{"formula": "monoclinic Zn3Hg3Se4Te2", "sg": "No. 8", "case": "Zn_i^× center, 36-atom supercell, referenced to the pure elements", "xc": "HSE06 hybrid DFT", "defect formation enthalpy ΔH_f [eV]": 0.70}
{"formula": "Ti2W3N5", "sg": "P-6m2", "case": "neutral N vacancy (site 3 of 3), 40-atom cell, from the pure elements", "xc": "DFT (PBEsol)", "defect formation enthalpy ΔH_f [eV]": 1.38}
{"formula": "SnGe2", "sg": "Pmm2", "case": "neutral F interstitial, 24-atom cell, Sn-rich", "xc": "HSE06 hybrid DFT", "remark": "doubtful: it includes the strain energy of another functional's geometry", "defect formation enthalpy ΔH_f [eV]": -1.92}
{"formula": "Co7Pd", "sg": "P-6m2", "case": "neutral Co vacancy (site 1 of 3), 24-atom cell, Co-rich", "xc": "HSE06 hybrid DFT", "remark": "doubtful: it includes the strain energy of another functional's geometry", "defect formation enthalpy ΔH_f [eV]": 0.44}
{"formula": "Au3In2Sb", "sg": "C2/m", "case": "neutral Sb vacancy, 36-atom cell, from the pure elements", "xc": "r2SCAN meta-GGA", "remark": "doubtful", "defect formation enthalpy ΔH_f [eV]": 0.76}
{"formula": "trigonal Sb3Te2S", "sg": "No. 164", "case": "Va_Sb^× center (site 2 of 3), 48-atom supercell, referenced to the pure elements", "xc": "PET-OMat-S+D3(BJ) (machine-learned potential)", "defect formation enthalpy ΔH_f [eV]": 0.73}
{"formula": "orthorhombic ordered Ga0.5Al0.5As0.75Sb0.25", "sg": "No. 35", "case": "Va_As^× center (site 2 of 2), 32-atom supercell, referenced to the pure elements", "xc": "r2SCAN meta-GGA", "defect formation enthalpy ΔH_f [eV]": 3.67}
{"formula": "tetragonal NiCo2Ti", "sg": "No. 123", "case": "Va_Ni^× center, 32-atom supercell, referenced to the pure elements", "xc": "DFT (PBEsol)", "defect formation enthalpy ΔH_f [eV]": 2.35}
{"formula": "tetragonal GaCa4Sb", "sg": "No. 123", "case": "Va_Sb^× center, 24-atom supercell, referenced to the pure elements", "xc": "PET-MAD-S 1.6 (machine-learned potential)", "defect formation enthalpy ΔH_f [eV]": 4.11}
{"formula": "orthorhombic Al3Ni2U", "sg": "No. 65", "case": "Va_Al^× center (site 2 of 2), 36-atom supercell, referenced to the pure elements", "xc": "r2SCAN meta-GGA", "defect formation enthalpy ΔH_f [eV]": 2.49}
{"formula": "hexagonal Cr3Ta4", "sg": "No. 191", "case": "Va_Ta^× center (15-fold site), 28-atom supercell, Cr-rich conditions", "xc": "r2SCAN meta-GGA", "defect formation enthalpy ΔH_f [eV]": 4.89}
{"formula": "monoclinic GaY4TeSe2", "sg": "No. 10", "case": "Ga_Te^× center, 32-atom supercell, referenced to the pure elements", "xc": "r2SCAN+SOC", "remark": "doubtful: it includes the strain energy of another functional's geometry", "defect formation enthalpy ΔH_f [eV]": 1.87}
{"formula": "monoclinic BiMnS2Br", "sg": "No. 12", "case": "Va_S^× center (4-fold site), 30-atom supercell, referenced to the pure elements", "xc": "DFT (PBEsol)", "remark": "not the ground state", "defect formation enthalpy ΔH_f [eV]": 2.10}
{"formula": "triclinic Au11PtSr", "sg": "No. 2", "case": "Va_Au^× center (site 7 of 7), 26-atom supercell, referenced to the pure elements", "xc": "vdW-DF-cx", "remark": "doubtful: it includes the strain energy of another functional's geometry", "defect formation enthalpy ΔH_f [eV]": 1.20}
{"formula": "tetragonal CuMgBa", "sg": "No. 129", "case": "Va_Mg^× center, 24-atom supercell, referenced to the pure elements", "xc": "DFT (PBEsol)", "defect formation enthalpy ΔH_f [eV]": 1.11}
{"formula": "cubic Cd3Zr", "sg": "No. 221", "case": "Va_Cd^× center, 32-atom supercell, Cd-rich conditions", "xc": "r2SCAN meta-GGA", "defect formation enthalpy ΔH_f [eV]": 1.75}
{"formula": "B33 PtHf", "case": "Pt_Hf^× center, 24-atom supercell, Hf-rich conditions", "xc": "HSE06 hybrid DFT", "remark": "doubtful: it includes the strain energy of another functional's geometry", "defect formation enthalpy ΔH_f [eV]": 4.42}
{"formula": "cubic ordered Mg0.75Zn0.25O", "sg": "No. 215", "case": "Va_Zn^× center, 32-atom supercell, referenced to the pure elements", "xc": "PBEsol+D3(BJ)", "remark": "doubtful: it includes the strain energy of another functional's geometry", "defect formation enthalpy ΔH_f [eV]": 6.65}
{"formula": "tetragonal WMnCu6Se8", "sg": "No. 115", "case": "Va_Se^× center (next to 3 Cu and 1 Mn), 32-atom supercell, referenced to the pure elements", "xc": "DFT (PBEsol)", "defect formation enthalpy ΔH_f [eV]": 2.31}
{"formula": "tetragonal FeSc2S4", "sg": "No. 141", "case": "Li_i^× center, 28-atom supercell, referenced to the pure elements", "xc": "HSE06 hybrid DFT", "remark": "doubtful: it includes the strain energy of another functional's geometry", "defect formation enthalpy ΔH_f [eV]": -0.75}
{"formula": "tetragonal Bi2MgCaRb2", "sg": "No. 115", "case": "Ca_Rb^× center, 24-atom supercell, referenced to the pure elements", "xc": "vdW-DF-cx", "remark": "doubtful: it includes the strain energy of another functional's geometry", "defect formation enthalpy ΔH_f [eV]": 0.69}
{"formula": "Sc4AuGa3", "sg": "Pmm2", "case": "neutral Ga-on-Sc antisite (next to 2 Au and 5 Ga), 32-atom cell, from the pure elements", "xc": "PET-OMat-S (machine-learned potential)", "defect formation enthalpy ΔH_f [eV]": 1.14}
{"formula": "rhombohedral GaAgMgBa", "sg": "No. 160", "case": "Mg_Ag^× center, 32-atom supercell, referenced to the pure elements", "xc": "r2SCAN meta-GGA", "defect formation enthalpy ΔH_f [eV]": 0.55}
{"formula": "orthorhombic AlCoNb", "sg": "No. 38", "case": "Co_Nb^× center (next to 5 Al, 7 Co and 4 Nb), 36-atom supercell, referenced to the pure elements", "xc": "HSE06 hybrid DFT", "remark": "doubtful: it includes the strain energy of another functional's geometry", "defect formation enthalpy ΔH_f [eV]": -5.57}
{"formula": "tetragonal Al8Au4CaSi", "sg": "No. 99", "case": "Va_Au^× center (site 3 of 4), 28-atom supercell, referenced to the pure elements", "xc": "r2SCAN+rVV10", "defect formation enthalpy ΔH_f [eV]": 3.14}
{"formula": "trigonal Sn2CoY6", "sg": "No. 157", "case": "Y_Sn^× center, 27-atom supercell, referenced to the pure elements", "xc": "PET-OMat-S (machine-learned potential)", "remark": "doubtful: it relaxed to a cell whose proportions differ from the given one's by over 8%", "defect formation enthalpy ΔH_f [eV]": 2.05}
{"formula": "rhombohedral cesium nickel trifluoride", "sg": "No. 160", "case": "Va_Ni^× center (site 2 of 2), 30-atom supercell, referenced to the pure elements", "xc": "r2SCAN+rVV10", "remark": "doubtful: it includes the strain energy of another functional's geometry", "defect formation enthalpy ΔH_f [eV]": 4.45}
{"formula": "rhombohedral Gd4Sr3O9", "sg": "No. 146", "case": "Va_O^× center (site 1 of 3), 32-atom supercell, referenced to the pure elements", "xc": "r2SCAN meta-GGA", "remark": "doubtful: it includes the strain energy of another functional's geometry", "defect formation enthalpy ΔH_f [eV]": 6.53}
{"formula": "trigonal ordered ZnS0.625Se0.125Te0.25", "sg": "No. 156", "case": "Va_Zn^× center (site 3 of 8), 48-atom supercell, referenced to the pure elements", "xc": "optB86b-vdW", "remark": "doubtful: it includes the strain energy of another functional's geometry", "defect formation enthalpy ΔH_f [eV]": 2.49}
{"formula": "Y6GeP2Se3", "sg": "P-1", "case": "neutral P-on-Se antisite (site 2 of 2), 36-atom cell, from the pure elements", "xc": "PET-OMat-S (machine-learned potential)", "defect formation enthalpy ΔH_f [eV]": 0.51}
{"formula": "rhombohedral Al4Cu2Ag", "sg": "No. 166", "case": "Va_Cu^× center, 28-atom supercell, referenced to the pure elements", "xc": "r2SCAN+SOC", "defect formation enthalpy ΔH_f [eV]": 0.87}
{"formula": "monoclinic NbTi3Ge5Si3", "sg": "No. 3", "case": "Va_Ge^× center (next to 8 Ge, 2 Nb, 1 Si and 3 Ti), 36-atom supercell, referenced to the pure elements", "xc": "DFT-LDA", "remark": "doubtful: it includes the strain energy of another functional's geometry", "defect formation enthalpy ΔH_f [eV]": 2.13}